With PET-MAD (a learned potential), we obtain for O/Tc(1 ML)/Ir/Mo(110) (ε = -3%) an O adsorption energy at 1/4 ML coverage of -4.68 eV, an incremental adsorption energy of O from 1/4 to 1/2 ML coverage of -4.24 eV, an O adsorption energy (θ = 1/2 → 1 ML) of -3.45 eV and a ν⊥(O) at 1/4 ML of 508 cm-1.

With r2SCAN (our DFT code), we obtain for oxygen on a monolayer of Tc on Pt on Pd(111) an O adsorption energy at 1/4 ML coverage of -3.78 eV, an incremental adsorption energy of O from 1/4 to 1/2 ML coverage of -3.53 eV, an O adsorption energy (θ = 1/2 → 1 ML) of -3.13 eV, a ΔWF at 1/4 ML coverage of -0.20 eV and a ν⊥(O) at 1/4 ML of 490 cm-1.

With PET-MAD (a learned potential), we obtain for an O adlayer on a monolayer Pt film atop Ir on the Au(111) substrate an O adsorption energy at 1/4 ML coverage of -2.52 eV, an incremental adsorption energy of O from 1/4 to 1/2 ML coverage of -2.03 eV, an O adsorption energy (θ = 1/2 → 1 ML) of -1.42 eV and a ν⊥(O) at 1/4 ML of 387 cm-1.

Calculations on oxygen on Ir(111) at +3% strain with r2SCAN (our DFT code, four layers) yield an O adsorption energy at 1/4 ML coverage of -2.09 eV, an incremental adsorption energy of O from 1/4 to 1/2 ML coverage of -1.57 eV, an O adsorption energy (θ = 1/2 → 1 ML) of -1.01 eV and a ΔWF at 1/4 ML coverage of 0.014 eV.

With HSE06 (our DFT code, free layers: 2, layers: 4, vacuum ang: 18), we obtain for the scandium (0001) surface with adsorbed O atoms an O adsorption energy at 1/4 ML coverage of -6.84 eV and a ΔWF at 1/4 ML coverage of -0.23 eV.

With BEEF-vdW (VASP, free layers: 2, k points: 12, layers: 4), we obtain for the vanadium (110) surface with adsorbed O atoms an O adsorption energy at 1/4 ML coverage of -4.89 eV and a ΔWF at 1/4 ML coverage of -0.038 eV.

Calculations on O* on strained Cu(111) (ε = +1%) with HSE06 (our DFT code, free layers: 2, k points: 12, layers: 4) yield an O adsorption energy at 1/4 ML coverage of -1.18 eV, an incremental adsorption energy of O from 1/4 to 1/2 ML coverage of 0.191 eV and an O adsorption energy (θ = 1/2 → 1 ML) of 1.69 eV.

With PET-MAD (a learned potential), we obtain for O* on the Ir(111)-supported Ru monolayer with +10% applied strain an O adsorption energy at 1/4 ML coverage of -4.74 eV, an incremental adsorption energy of O from 1/4 to 1/2 ML coverage of -3.79 eV, an O adsorption energy (θ = 1/2 → 1 ML) of -2.96 eV and a ν⊥(O) at 1/4 ML of 402 cm-1.

With r2SCAN (VASP, four layers), we obtain for oxygen on Pt(111) at +6% strain an O adsorption energy at 1/4 ML coverage of -1.69 eV, a ΔWF at 1/4 ML coverage of 0.14 eV and a ν⊥(O) at 1/4 ML of 367 cm-1.

With PET-MAD (a learned potential), we obtain for an O adlayer on a monolayer Ir film atop Ag on the Pd(111) substrate an O adsorption energy at 1/4 ML coverage of -3.96 eV, an incremental adsorption energy of O from 1/4 to 1/2 ML coverage of -3.04 eV, an O adsorption energy (θ = 1/2 → 1 ML) of -1.64 eV and a ν⊥(O) at 1/4 ML of 518 cm-1.

With r2SCAN (VASP, four layers), we obtain for an O adlayer on a monolayer Pt film on the Ir(111) substrate an O adsorption energy at 1/4 ML coverage of -0.726 eV, an incremental adsorption energy of O from 1/4 to 1/2 ML coverage of -0.179 eV, an O adsorption energy (θ = 1/2 → 1 ML) of 0.983 eV, a ΔWF at 1/4 ML coverage of 0.36 eV and a ν⊥(O) at 1/4 ML of 467 cm-1.

Calculations on O* on strained Ni(111) (ε = +8%) with the mean of r2SCAN and BEEF-vdW yield an O adsorption energy at 1/4 ML coverage of -2.70 eV, an incremental adsorption energy of O from 1/4 to 1/2 ML coverage of -2.03 eV, an O adsorption energy (θ = 1/2 → 1 ML) of -0.785 eV, a ΔWF at 1/4 ML coverage of 0.74 eV and an energy to exchange the top two layers with adsorbed oxygen of 0.00 eV/atom.

With PET-MAD (a learned potential), we obtain for atomic oxygen on an Al monolayer on Ti/Al(111) at a strain of -1.3% an O adsorption energy at 1/4 ML coverage of -5.25 eV, an incremental adsorption energy of O from 1/4 to 1/2 ML coverage of -5.38 eV, an O adsorption energy (θ = 1/2 → 1 ML) of -6.06 eV and a ν⊥(O) at 1/4 ML of 384 cm-1.

Calculations on the aluminum (111) surface with adsorbed O atoms with HSE06 (our DFT code, free layers: 2, k points: 12, layers: 4) yield an O adsorption energy at 1/4 ML coverage of -4.41 eV, an incremental adsorption energy of O from 1/4 to 1/2 ML coverage of -4.72 eV and an O adsorption energy (θ = 1/2 → 1 ML) of -5.06 eV.

Calculations on oxygen on a monolayer of Pd on Ir(111) at -3% strain with PET-MAD (a learned potential) yield an O adsorption energy at 1/4 ML coverage of -1.90 eV, an incremental adsorption energy of O from 1/4 to 1/2 ML coverage of -0.958 eV, an O adsorption energy (θ = 1/2 → 1 ML) of 0.529 eV and a ν⊥(O) at 1/4 ML of 495 cm-1.

Calculations on an O adlayer on a monolayer V film atop Pt on the Ti(0001) substrate with PET-MAD (a learned potential) yield an O adsorption energy at 1/4 ML coverage of -7.02 eV, an incremental adsorption energy of O from 1/4 to 1/2 ML coverage of -6.38 eV, an O adsorption energy (θ = 1/2 → 1 ML) of -5.60 eV and a ν⊥(O) at 1/4 ML of 395 cm-1.